4H-SiC (P63mc), B on C's site next to B on C's site, 4H polytype, charge -1, spin 1/2, on the quasi-cubic site of C and the quasi-cubic site of C, about Cs symmetry | r2SCAN on HSE06 geometries | summed spin population Σρ(B): 0.45 electrons | summed spin population Σρ(C): 0.30 electrons | summed spin population Σρ(Si): 0.25 electrons